DFT results

| formula | symmetry | case | functional | remark | surface formation energy [J/m²] |
|---|---|---|---|---|---|
| Rh-Cu-Al compound Rh<sub>5</sub>CuAl<sub>6</sub> | Immm | (001) facet, 6.4-Å-thick slab | r²SCAN | - | 1.8 |
| Fe-Al compound Fe<sub>2</sub>Al<sub>3</sub> | I4/mmm | (001) facet, 14.2-Å-thick slab | MEAM (force field) | - | 1.3 |
| beryllium cadmium zinc sulfide (BeCd<sub>2</sub>ZnS<sub>4</sub>) | R3m | (11-20) facet, 9.6-Å-thick slab | PET-OMat-S (machine-learned potential) | - | 0.2 |
| lithium oxide (LiO<sub>3</sub>) | Imm2 | (100) facet, 6.8-Å-thick slab | r2SCAN+rVV10 | - | 0.5 |
| Cd<sub>2</sub>SSe<sub>2</sub>Zn | P3m1 | (11-20) facet, 10.3-Å-thick slab | HSE06 | - | 0.3 |
| C<sub>2</sub>HfS<sub>2</sub>Sc<sub>3</sub> | P3m1 | (11-20) facet, 6.8-Å-thick slab | r²SCAN | - | 2.0 |
| cesium erbium sulfide (CsErS<sub>2</sub>) | R-3m | (11-20) facet, 4.0-Å-thick slab | r²SCAN | doubtful: it includes the strain energy of another functional's geometry | 0.1 |
| lithium rhodium selenide (LiRhSe<sub>2</sub>) | P-3m1 | (10-10) facet, 16.3-Å-thick slab | PET-MAD-S 1.6 (machine-learned potential) | - | 0.8 |
| tetragonal AgO<sub>3</sub>Ta | - | (100) facet, 5.5-Å-thick slab | HSE06 | - | 0.8 |
| BaCu2S2 | Pnma | (001) surface, 5.1 Å film | r2SCAN+D4 | doubtful: it includes the strain energy of another functional's geometry | 0.7 |
| Ca-Pd-Ag compound Ca<sub>5</sub>Pd<sub>4</sub>Ag | P4/mmm | (110) facet, 9.9-Å-thick slab | optB88-vdW | doubtful: it includes the strain energy of another functional's geometry | 0.9 |
| V-Pd compound VPd | P4/nmm | (100) facet, 18.3-Å-thick slab | r²SCAN | doubtful: a missing or small moment may come from starting with too little spin, or none | 2.2 |
| ordered Ga<sub>0.2</sub>Al<sub>0.8</sub>N | I-4 | (100) facet, 7.0-Å-thick slab | rSCAN | doubtful: it includes the strain energy of another functional's geometry | 4.4 |
| vanadium chromium iron silicide (VCrFeSi) | F-43m | (110) facet, 8.0-Å-thick slab | PBEsol | - | 2.7 |
| calcium aluminum silicide (Ca<sub>3</sub>Al<sub>2</sub>Si<sub>2</sub>) | Immm | (010) facet, 4.5-Å-thick slab | HSE06 | doubtful: it includes the strain energy of another functional's geometry | 0.9 |
| Pt-Cu compound Pt<sub>4</sub>Cu<sub>5</sub> | I4/mmm | (100) facet, 11.8-Å-thick slab | MEAM (force field) | - | 1.7 |